Computed values

DFT-r2SCAN predicts that a neutral vacant sulfur site (next to 2 In, 1 Mg and 1 Sn) in In4MgS8Sn (R3m, #160) (28 atoms per supercell, pure elements as reference) has a ΔE_f of 1.99 eV.
BEEF-vdW predicts that a neutral vacant gallium site (site 2 of 2) in GaMg3 (R-3m, #166) (32-atom supercell, Mg-rich conditions) (remark: doubtful: it includes the strain energy of another functional's geometry) has a ΔE_f of 1.05 eV.
DFT-r2SCAN gives a neutral native tellurium interstitial in Co2PtTe4 (Fd-3m, #227) (28 atoms per supercell, pure elements as reference) a ΔE_f of 3.21 eV.
WC predicts that a neutral phosphorus-on-antimony antisite (site 2 of 5) in Al3In3PSb5 (P3m1, #156) (36 atoms per supercell, pure elements as reference) has a ΔE_f of -0.29 eV.